r2SCAN+SOC predicts that Ir<sub>2</sub>Mo(101) surface (space group I4<sub>1</sub>/amd, No. 141) (d<sub>slab</sub> = 7.6 Å) has an electronic density of states near the Fermi level (within about 0.2 eV) of 0.969 states/eV per atom.

r2SCAN+SOC gives IrCr(11-20) surface (space group P-6m2, No. 187) (d<sub>slab</sub> = 4.0 Å) a WF of 4.08 eV.

HSE gives PbIn<sub>2</sub>HgCl<sub>4</sub> (space group C2/m, No. 12) a mean atomic volume of 32.3 Å³/atom.

GGA-PBEsol predicts that Ag<sub>3</sub>ICl<sub>2</sub>Br<sub>6</sub> (space group C2/m, No. 12) has a mean atomic volume of 28.0 Å³/atom.

HISS gives the (100) surface of Ca2AlF8 (space group C2/m) (8.8 Å film) a calculated energy gap of 0.00 eV.

HSE gives the (100) surface of Sc2ZrO (space group Cmmm) (4.8 Å film) (remark: doubtful: it includes the strain energy of another functional's geometry) a surface energy σ of 1.26 J m-2.

GGA-PBEsol gives a film, in (10-10) orientation, of Zn<sub>2</sub>Ni<sub>6</sub>Ge (ca. 12 Å thick, in the ordered crystal's own setting, outermost Ni sites occupied by Au) an electronic density of states near the Fermi level (within about 0.2 eV) of 0.675 states/eV per atom.

MACE-MPA-0 (machine-learned potential) gives Au<sub>4</sub>Pd<sub>4</sub>Cr (space group I4/mmm, No. 139) (remark: not the ground state) a mean atomic volume of 16.5 Å³/atom.

r²SCAN predicts that Nb<sub>2</sub>AlZrC<sub>3</sub> (space group Cm, No. 8) has a polycrystalline shear wave velocity of 4.118 km/s and a Θ<sub>D</sub> (elastic) of 582.3 K.

GGA-PBEsol gives the (0001) surface of MoPd2 (space group R-3m) (13.5 Å film) a surface energy σ of 1.38 J m-2.

GGA-PBEsol predicts that Zr substituting for Ca in SrCaSi4 (space group I-4m2) (1 in 5) has a substitution energy E<sub>sub</sub> of 0.56 eV.

r2SCAN+rVV10 gives InAlB<sub>8</sub>P<sub>6</sub>Sb<sub>4</sub> (space group Pm, No. 6) a mean atomic volume of 16.3 Å³/atom.

r2SCAN+rVV10 gives the (001) surface of Hf2CrN3 (space group I4/mmm) (19.7 Å film) an electronic density of states near the Fermi level (within about 0.2 eV) of 0.259 states/eV per atom, a spin polarization near E<sub>F</sub> of 10.43 % and a largest local magnetic moment (spin contribution) of 3.096 Bohr magnetons.

MACE-MPA-0 (machine-learned potential) gives a Zn dopant on a Ni site in Au<sub>3</sub>Ni (space group C2/m, No. 12) (substituted fraction x = 1/8) a substitution energy E<sub>sub</sub> of -0.91 eV.

MEAM (force field) predicts that CoV<sub>10</sub>(110) surface (space group C2/m, No. 12) (d<sub>slab</sub> = 7.7 Å) has a surface energy σ of 2.64 J m-2.

r²SCAN gives the neutral S vacancy (4-fold site) in CuSbS<sub>2</sub> (space group P-1, No. 2) (32-atom host supercell) a mean outward displacement of first-shell atoms from the defect site of -0.027 Å and a largest displacement of a host atom of 0.671 Å.

r²SCAN predicts that HfPo(001) surface (space group Fm-3m, No. 225) (d<sub>slab</sub> = 11.9 Å) has a WF of 3.49 eV.

GGA-PBEsol gives a neutral Pd vacancy in CsPdTe (space group C2/m) (36-atom cell) an electronic density of states near the Fermi level (within about 0.4 eV) of 0.488 states/eV per atom.

MS-B86bl gives an Au dopant on a Pd site (11-fold site) in Pd<sub>4</sub>BaB (space group Pnma, No. 62) (substituted fraction x = 1/16) an electronic density of states near the Fermi level (within about 0.4 eV) of 0.303 states/eV per atom.

DFT-LDA gives Cu substituting for Cd in Rb2MgCdF6 (space group Fm-3m) (1 in 4) a total spin moment m<sub>s</sub> of the cell of 1 Bohr magnetons and a largest local magnetic moment (spin contribution) of 0.734 Bohr magnetons.

PET-MAD-S 1.6 (machine-learned potential) gives the neutral Ag vacancy (12-fold site) in Ag<sub>4</sub>Sc<sub>3</sub>Ge<sub>2</sub> (space group P31m, No. 157) (27-atom cell, μ<sub>i</sub> = μ<sub>i</sub>(pure element)) a formation energy of 0.25 eV.

DFT-LDA predicts that CuS (space group F-43m) has a bulk modulus of 103 GPa.

HSE gives a Mo dopant on a Pt site in cooperite (PtS) (25% Mo doping) (remark: doubtful: the cells may differ in a second way, such as a distortion that only some of them made, so their differences needn't come from the stated change) a calculated E<sub>LUMO</sub> − E<sub>HOMO</sub> of 0.000 eV.

HSE predicts that a Fe dopant on a Ga site (site 1 of 6) in Ga<sub>6</sub>InP<sub>3</sub>As<sub>4</sub> (space group R3m, No. 160) (substituted fraction x = 1/18) has a calculated E<sub>LUMO</sub> − E<sub>HOMO</sub> of 0.870 eV, a total spin moment m<sub>s</sub> of the cell of 5 Bohr magnetons and a largest local magnetic moment (spin contribution) of 3.824 Bohr magnetons.

r²SCAN predicts that a neutral Sn antisite on the Cu site in SnZn<sub>8</sub>Cu<sub>4</sub> (space group C2/m, No. 12) (26-atom cell, μ<sub>i</sub> = μ<sub>i</sub>(pure element)) has a formation energy of 1.89 eV.

HSE predicts that a (100) film of PtSiS (about 9 Å thick) has a calculated direct gap E<sub>g</sub>,dir of 0.681 eV.

r2SCAN+D3(BJ) gives corundum-type V<sub>2</sub>O<sub>3</sub>(11-20) surface (d<sub>slab</sub> = 9.5 Å) an electronic density of states near the Fermi level (within about 0.2 eV) of 0.357 states/eV per atom, a spin polarization near E<sub>F</sub> of 100 % and a largest local magnetic moment (spin contribution) of 1.838 Bohr magnetons.

DFT-LDA predicts that Ba<sub>2</sub>SbSnP(010) surface (space group P2<sub>1</sub>/m, No. 11) (d<sub>slab</sub> = 6.9 Å) has a calculated energy gap of 0.75 eV.

r2SCAN+D3(BJ) gives a Sn dopant on a Sb site in PoSbI (space group C2/m, No. 12) (substituted fraction x = 1/12) a calculated widest band gap in the vicinity of the Fermi level of 0.371 eV and a calculated E<sub>LUMO</sub> − E<sub>HOMO</sub> of 0.000 eV.

r²SCAN predicts that La2GaTe (space group R-3m) has a mean atomic volume of 33.0 Å³/atom.

BEEF-vdW predicts that NbCaO<sub>3</sub>(11-20) surface (space group R3c, No. 161) (d<sub>slab</sub> = 11.1 Å) has an electronic density of states near the Fermi level (within about 0.2 eV) of 0.373 states/eV per atom.

PET-MAD-S 1.6 (machine-learned potential) predicts that Mo<sub>5</sub>Ti<sub>4</sub> (space group I4/mmm, No. 139) has a modulus of rigidity (Hill average) of 39.87 GPa, a Hill-averaged Young's modulus of 109.7 GPa, a C<sub>11</sub> of 203.6 GPa, a C<sub>12</sub> of 129.8 GPa, a C<sub>13</sub> of 102.7 GPa and a C<sub>33</sub> of 252.3 GPa.